DFT results

We ran MACE-MPA-0 (machine-learned potential) on Ni7PdCu2Ag2 (P1) and found that its modulus of rigidity (Hill average) is 56.32 GPa, its isotropic Young's modulus in the Voigt–Reuss–Hill (VRH) scheme is 150.0 GPa, its highest Γ-point phonon frequency of the simulation cell is 237.7 cm^-1, its enthalpy of mixing ΔH_mix from the C2/m end members Pd4CuAg and Ni4CuAg is 10.58 meV per atom, its polycrystalline Poisson's ratio ν (Hill average) is 0.332 and its polycrystalline P-wave velocity is 4.875 km/s.
When Nb2CoPt (P4/mmm) is calculated with GGA-PBEsol, the a-axis length is 3.886 Å and the cell length c is 3.908 Å.